{"formula": "PdZnSc2", "sg": "Fm-3m", "xc": "HSE06 hybrid DFT", "wavenumber of the lowest-lying optical phonon at the Brillouin zone centre (negative if imaginary) [cm^-1]": 71.25}
{"formula": "In2CuAsSe2", "sg": "I-4m2", "case": "biaxially strained by -1.5% in the (001) plane", "xc": "DFT (PBEsol)", "volume [Å³/atom]": 25}
{"formula": "ZnCdLi2Sb2", "sg": "R3m", "xc": "DFT-LDA", "remark": "without LO-TO splitting", "highest-frequency Γ mode without LO–TO splitting [cm^-1]": 305}
{"formula": "Al3AgNi2", "sg": "Cmmm", "xc": "DFT (PBEsol)", "K0 [GPa]": 151}